Simulation summary

We ran HSE06 on Cs₂Re₂S₅ (R-3c, no. 167) and found that its calculated least direct gap is 1.79 eV.
When Rb₂Ge₂O₅ (C2/c, no. 15) is calculated with r2SCAN+rVV10, the formation energy is -1.95 eV per atom.